Within rev-vdW-DF2 with HSE06 band edges, P_O in B-Ta2O5 (on the 8f site with 2 Ta neighbours at a mean 1.92 Å, with the pure elements as reservoirs) (remark: a lower state may be missing; an unsure finite-size correction; not checked against measurements) is found to have a defect formation energy E^f for a mid-gap Fermi level of 2.06 eV and an equilibrium charge state for a mid-gap Fermi level of 7 e.

Within r2SCAN+rVV10, RuO4 adsorbed on dehydrated surface of amorphous SiO2 bearing strained, exposed Si centers and 1.4 free OH groups per square nanometer (1.45 nm² cell) (remark: one patch of a glass that a learned potential made; the slab has a lower form) is found to have a supercell dipole moment change due to adsorption, positive when the positive end points to the vacuum of 0.26 e Å, a shift in the adsorption energy due to zero-point vibrations of 0.03 eV and a harmonic adsorption entropy at 250 °C and 1 bar of -167 J/(mol K).

Yb-doped polar orthorhombic Hf0.5Zr0.5O2 (Pca2₁) with Yb on 18.8% of cation sites and charge-compensating vacancies on 4.69% of O sites (stress-free, one quasi-random Hf13Zr13Yb6O61 cell) was studied in HSE06 (remark: the polar phase is strongly distorted), where its mean static dielectric constant at fixed strain equals 23.7, its κ along the long axis a (static, fixed strain) equals 20.6, its static dielectric constant along b at fixed strain equals 23.8 and its εcc(0) at fixed strain, c being the polar axis equals 26.7.

Ge–O bond cleavage in Ge(OH)3-OSiH3 (a cluster model of SiGe oxide) by aqueous HF2⁻ (3 further explicit waters, etchant at 1 mol/L, associative path) was studied in DLPNO-CCSD(T)/CBS//B3LYP-D4 plus ωB97M-V/SMD solvation (remark: this method missed its lab check), where its ΔG of the reactant complex vs. separated reactants (25 °C) equals 13.4 kJ/mol, its free energy of the Ge–F bond-forming transition state TS1 relative to the isolated reactants at 25 °C equals 32.7 kJ/mol, its relative Gibbs energy of the intermediate adduct (25 °C, separated reactants taken as zero) equals 17.3 kJ/mol, its free energy of the second transition state (Ge–O bond breaking and hydrogen transfer) with respect to the isolated reactants at 25 °C equals 41.8 kJ/mol and its product-complex free energy at 25 °C, referenced to the free reactants equals 3.9 kJ/mol.

RuO4 (P-43n) was studied in rev-vdW-DF2, where its maximum phonon frequency without non-analytical term correction (NAC) equals 951 cm⁻¹, its zero-point energy equals 0.072 eV atom⁻¹ and its molar vibrational entropy at 298 K (per mole of formula units) equals 136.3 J/(mol K).

ScRuP (P-62m) (r2SCAN structure) was studied in LAK, where its G/A (ballistic) across (0001) equals 0.805 ×10¹⁵ S/m², its G/A (ballistic) across (10-10) equals 0.132 ×10¹⁵ S/m², its G/A (ballistic) across (11-20) equals 0.131 ×10¹⁵ S/m² and its G/A (ballistic) across (10-11) equals 0.683 ×10¹⁵ S/m².

Within PBE0-D3(BJ)/SMD//B3LYP-D4 with no outer waters, the aqueous conversion of [Zn(C3H2O4)(H2O)4] (octahedral, singlet, ligand bound by 2 carboxyl O) to [Zn(C3H2O4)(H2O)5] (octahedral, singlet, ligand bound by 1 carboxyl O) (balanced by liquid water; ligand, in any protonation state: malonate) (remark: not checked against measurements) is found to have a standard Gibbs free energy change at 25 °C of 26.2 kJ/mol.

Within RPBE on rescaled r2SCAN geometries, a substrate-free layer, 0.44 nm thick, parallel to the (101) plane of Al3Ti (I4/mmm) (D022 structure, 5 atomic layers, both faces Al-terminated and cut 0.87 Å above the next Al layer) (remark: functionals differ widely on its moments) is found to have a maximum magnetic moment per atomic site of 0.28 μ_B, a lowest site magnetic moment (largest moment taken as positive) of -0.01 μ_B and a net magnetic moment per 5-atom cell (sum of atomic moments) of 0.26 μ_B.

An H atom (of a hydroxyl; nearest O at 1.023 and 1.51 Å; its O has Zn at 1.94 Å (which has 4 O), In at 2.13 Å (4 O)) at interstitial H (charge -1; as a hydroxyl; nearest metals Zn at 2.5 Å, Ga at 2.6 Å, Zn at 2.6 Å, Zn at 2.6 Å and In at 2.7 Å) in amorphous In-Ga-Zn-O (In:Ga:Zn = 3:1:2) was studied in r2SCAN (remark: such values missed their lab check, which had only other elements; a learned potential made the glass; it may ionize in a larger cell; metals trap two of the electrons, and in HSE06 such forms are almost never as stable as charge +1; includes a lasting rearrangement of the glass), where its ²H quadrupolar coupling constant (C_Q) equals 0.144 MHz and its electric field gradient asymmetry parameter equals 0.13.

the gas-phase dissociative electron attachment e⁻ + Mo(CO)5(CNMe) → Mo(CO)5 + CNMe⁻ (as loosely held pieces) (CNMe: methyl isocyanide) was studied in ωB97M-V//ωB97X-D3(BJ) (remark: not checked against measurements), where its thermochemical threshold at 0 K equals 2.00 eV.

a vacuum-separated ZrO2 (110) slab containing 12 cation layers and constructed from the monoclinic structure (space group P21/c) (bare) was studied in r2SCAN+rVV10 (remark: not checked against measurements; the k-mesh can miss a band edge), where its electron affinity from the bulk CBM, averaged over both surfaces equals 1.97 eV.

An O atom (bonded to 2 In and 1 Zn; 3.71 Å from the defect) at interstitial H (charge -1; as H on metal; nearest metals Ga at 1.6 Å, Zn at 2.1 Å, Ga at 2.6 Å, Zn at 2.7 Å and Ga at 3.1 Å) in amorphous In-Ga-Zn-O (In:Ga:Zn = 1:1:2) was studied in r2SCAN (remark: not checked against measurements; a learned potential made the glass; usually not the lowest form at this charge; without the cell's charged background, about 0.2 eV higher per unit of positive charge; with the core hole its sign may differ), where its initial-state O 1s binding energy relative to the average for oxygen in the defect-free film equals -0.58 eV and its O 1s binding energy shift in the initial-state approximation, relative to the same atom without the defect equals -0.09 eV.

an isolated pair of neutral Ar and Mn atoms (lowest electronic state found, spin-unrestricted) was studied in scalar-relativistic r2SCAN, where its mean-square total spin ⟨S²⟩ at a distance of 1.8 Å equals 8.79, its mean-square total spin ⟨S²⟩ at a distance of 2 Å equals 8.80, its mean-square total spin ⟨S²⟩ at a distance of 2.2 Å equals 8.80, its mean-square total spin ⟨S²⟩ at a distance of 2.4 Å equals 8.79, its mean-square total spin ⟨S²⟩ at a distance of 2.6 Å equals 8.79 and its mean-square total spin ⟨S²⟩ at a distance of 2.8 Å equals 8.78.

Within CCSD(T)//ωB97X-D3(BJ), gaseous Si(nPr)F3 (name: trifluoro(propyl)silane) (remark: not checked against measurements) is found to have an IE_v of 11.88 eV and an adiabatic ionisation energy of 10.68 eV.

a free-standing (101)-cut membrane of rutile-structured TiO2 (P42/mnm) comprising 4 cationic layers (bare) was studied in r2SCAN+rVV10 (remark: this method missed its lab check), where its cation interlayer relaxation Δd_1,2 vs. bulk (counted from the surface inward, top and bottom averaged) equals -5.7 % and its cation interlayer relaxation Δd_2,3 vs. bulk (counted from the surface inward, top and bottom averaged) equals 4.6 %.

Zr_Ti in TiSi2 (Fddd) (with a the shortest axis and c the longest) was studied in RPBE (remark: not checked against measurements), where its relative formation energy of Zr (most stable site = 0) under extreme Ti-rich conditions, at which a native defect forms at no energy cost equals 0.00 eV, its relative formation energy of Zr (most stable site = 0) under extreme Si-rich conditions, at which a native defect forms at no energy cost equals 0.00 eV and its ΔEf relative to the most stable Zr site (midpoint chemical potentials) equals 0.00 eV.

the gas-phase reaction AlH(CH3)Br → Al(CH3)Br + H was studied in a collision-limit estimate on ωB97M-V//PBE0-D3(BJ) with Lindemann falloff (remark: not checked against measurements), where its log k upper limit (base 10, k in s⁻¹) at 300 °C and 100 Pa N2 equals -16.0.

Within rev-vdW-DF2, the elementary step *Al(CH3CH(CH2)CH3)F2 → *Al(CH3CH(CH2)CH3)F + *F on IrAl(110) (Al/Ir-terminated) (remark: this method missed its lab check) is found to have an activation barrier relative to the adsorbed reactant of 0.77 eV and a transition-state energy relative to the gas-phase reactant of -1.44 eV.

Ag-doped Rh Σ5 (210)[001] symmetric tilt grain boundary (fcc) (substituting on the most open Rh site, one solute atom per 0.81 nm²) was studied in r2SCAN (remark: this method missed its lab check), where its E_seg relative to a substitutional site in bulk Rh (negative if bound) equals -0.81 eV.

Si on O's site in HfZrO4 (P21) (an ordered alloy, on the 2a site with 2 Zr + 1 Hf + 1 O neighbours at a mean 2.21 Å, in the growth that favours it most, with chemical potentials relative to the elements of -0.02 eV for Si and -4.64 eV for O) was studied in r2SCAN with HSE06 band edges (remark: an unsure finite-size correction; not checked against measurements), where its formation energy E_f of the defect with charge +6 for a Fermi level at the top of the valence band equals -15.83 eV, its formation energy E_f of the defect with charge +5 for a Fermi level at the top of the valence band equals -12.21 eV, its formation energy E_f of the defect with charge +4 for a Fermi level at the top of the valence band equals -8.86 eV and its defect formation energy E^f for a mid-gap Fermi level equals 1.29 eV.

Within transition-state theory on optB88-vdW//r2SCAN+rVV10, the reaction [C5H7O2]* + Ru(cymene)(chd) → [C5H7O2]Ru(cymene)* + chd (Ru(cymene)(chd) = (1,3-cyclohexadiene)(p-cymene)ruthenium) at a full inhibitor layer of acetylacetone (enol) (bound by Hacac + NH2* → C5H7O2* + NH3; 3.4 per nm²), less one molecule per cell, on amorphous Si3N4 with 4.3×10¹⁴ cm⁻² NH2 and 4.3×10¹⁴ cm⁻² NH (1.16 nm² cell, gas at 10 Pa) (remark: not checked against measurements; a spectator ligand has slipped on or left its metal; crowded by its periodic images; from a constrained structure, not a true saddle; its edge-sharing tetrahedra may be unusually reactive; one patch of a glass that a learned potential made; the products lie above the transition state; the slab has a lower form; with estimated vibrations) is found to have a lg(r_net / s⁻¹) per site, competing pathways excluded, T = 150 °C of -19.6, a lg(r_net / s⁻¹) per site, competing pathways excluded, T = 250 °C of -15.9 and a lg(r_net / s⁻¹) per site, competing pathways excluded, T = 350 °C of -13.4.

A substrate-free layer, 0.5 nm thick, parallel to the (100) plane of TaP (I41md) (3 atomic layers) was studied in r2SCAN (remark: magnetic here, unlike the bulk, perhaps spuriously), where its maximum magnetic moment per atomic site equals 0.37 μ_B, its lowest site magnetic moment (largest moment taken as positive) equals -0.05 μ_B and its net magnetic moment per 12-atom cell (sum of atomic moments) equals 0.65 μ_B.

gaseous WF4(NH2)⁻ (triplet, anion of: amidotetrafluorotungsten) was studied in ωB97X-D3(BJ), where its widest angle at tungsten between W–F and W–N bonds equals 118 degrees.

Tetrakis(dimethylamido)hafnium adsorbed on a full inhibitor layer of hexafluoroacetylacetone (enol) (bound by Hhfac → C5HO2F6* + ½ H2; 2.5 per nm²) on clean Ru(0001) (1.57 nm² cell) was studied in r2SCAN+rVV10 (remark: not checked against measurements), where its molecular ΔE_ads (negative for binding) equals -0.87 eV.

the gas-phase dissociative electron attachment e⁻ + NHSiMe3 → (CH3)2SiNH⁻ + CH3 (parent molecule: trimethylsilylaminyl radical) was studied in r2SCAN-D4//ωB97X-D3(BJ) (remark: not checked against measurements), where its thermochemical threshold at 0 K equals 1.55 eV.

Within r2SCAN ΔSCF on r2SCAN+rVV10 geometries, a C atom (in C8H13Pt; bonded to 3 C and Pt) of reacted Pt(MeCp)Me3 (split into C8H13Pt (on Si) and CH3 (on Si)) on clean (010)-oriented NiSi surface (Pnma convention, b shorter than a and c) (coverage 0.89 per nm²) (remark: not checked against measurements; the thin slab distorts; the surface is metastable, as it has a lower form; other products may be lower; a charge-transfer final state, so the main line may lie higher) is found to have a core-level C 1s binding-energy shift (relative to C bonded to 3 C and Pt in gaseous Pt(MeCp)Me3, after adding the adsorbate-free surface's work function) of -0.70 eV and a final-state (screening) part of the C 1s shift (relative to C bonded to 3 C and Pt in gaseous Pt(MeCp)Me3, after adding the adsorbate-free surface's work function) of -1.79 eV.

the gas-phase dissociative ionization e⁻ + nPrNH2 → nPr⁺ (rearranged) + NH2 + 2 e⁻ (parent molecule: propylamine) was studied in B2GP-PLYP-D3(BJ)//ωB97X-D3(BJ) (remark: this method's mean absolute error is over its lab check's limit), where its thermochemical threshold at 0 K equals 10.68 eV.

Within r2SCAN+rVV10, polar o-ZrO2 with 25% of the cations replaced by Ti (stress-free, one quasi-random Zr24Ti8O64 cell) is found to have a volume per cation of 33.28 Å^3 and a ⟨δ_polar⟩ of the anions from fluorite sites of 0.192 angstrom.

the splitting of surface-bound HCOOH into surface-bound HCOO and H on the molybdenum (110) surface already carrying 2.3 cyclopentadienyl ligands per square nanometer (1.75 nm² cell) was studied in r2SCAN+rVV10//rev-vdW-DF2 (remark: the same calculation in rev-vdW-DF2 missed its lab check on clean surfaces' barriers; the clean surface's cell may differ in width), where its change in transition-state energy from the clean surface, with both energies relative to the gas equals -0.11 eV.

Within r2SCAN + spin-orbit coupling + Boltzmann transport with a constant mean free path, SrAu2Si2 (I4/mmm) (r2SCAN structure) (remark: the same calculation in r2SCAN missed its lab check) is found to have a low-field ordinary Hall constant at 295 K for a field applied along the a direction (positive if hole-like) of 0.460 ×10⁻¹⁰ m³/C, a 295 K low-field ordinary Hall coefficient (B along c, electrons negative, holes positive) of -1.44 ×10⁻¹⁰ m³/C and an ordinary Hall coefficient R0 in the weak-field limit at 295 K, averaged over directions (negative for electron-like carriers) of -0.171 ×10⁻¹⁰ m³/C.

the first transition state for hydrolysis of the Si-O bond of the SiO2 cluster model Si(OSiH3)(OH)2-OSiH3 in aqueous solution (3 further explicit waters, in pure water, associative path; at this point: Si-O forms) was studied in B3LYP-D4/C-PCM, where its Si–O distance to the leaving group equals 1.639 angstrom, its modulus of the imaginary frequency ωi equals 126 cm⁻¹, its length of the partially formed Si-O bond equals 2.266 angstrom and its angle between the forming bond and the leaving-group bond equals 80 degrees.

Within rev-vdW-DF2 with HSE06 band edges, Mg_Mo in molybdenite (MoS2) (P63/mmc) (with the pure elements as reservoirs) (remark: not checked against measurements) is found to have a defect formation energy E^f for a mid-gap Fermi level of 3.05 eV and an equilibrium charge state for a mid-gap Fermi level of -1 e.